{"compound": "single W adatom on Cu(111) with Ti in a quarter of its top layer", "method": "transition-state theory on RPBE with r²SCAN+rVV10's prefactor", "remark": "not checked against measurements; the adatom is metastable, as it's lower once it enters or rearranges the surface; the added element's arrangement is assumed", "rate per path of hopping in the easiest direction (25 °C) [s⁻¹]": 3.1e+08, "rate per path of hopping in the easiest direction (100 °C) [s⁻¹]": 1.5e+09, "rate per path of hopping in the easiest direction (250 °C) [s⁻¹]": 9.5e+09, "rate per path of hopping in the easiest direction (400 °C) [s⁻¹]": 2.6e+10}
{"compound": "individual Ta adatom on Ru(0001) at +1.5% (tensile) in-plane biaxial strain", "method": "transition-state theory on RPBE with r²SCAN+rVV10's prefactor", "remark": "not checked against measurements", "rate per path of hopping in the easiest direction (25 °C) [s⁻¹]": 8000, "rate per path of hopping in the easiest direction (100 °C) [s⁻¹]": 390000, "rate per path of hopping in the easiest direction (250 °C) [s⁻¹]": 3.3e+07, "rate per path of hopping in the easiest direction (400 °C) [s⁻¹]": 3.9e+08}